With DFT-r2SCAN, we obtain for orthorhombic In₂NiMg₈ (Immm, orthorhombic) a B0 of 47 GPa.
Calculations on rhombohedral InRh₈Y₃ (R3m, rhombohedral) with DFT-r2SCAN yield a B0 of 168 GPa.